Simulation summary

Formula, Space group, System, Method, Quadrupolar coupling constant CQ of ¹¹⁵In [MHz], Local spin population from Voronoi analysis [electrons]
InGaZnO4, P2/m, "Sn on In's site next to Zn on Ga's site, Ga and Zn ordered in rows, charge +1, spin 1/2, on the In site with 6 O at a mean 2.19 Å, about Cs symmetry, nucleus: In with 6 O at 2.15 to 2.25 Å, 3.14 Å from the atom with the most spin", r²SCAN on HSE06 geometries, 184, -0.002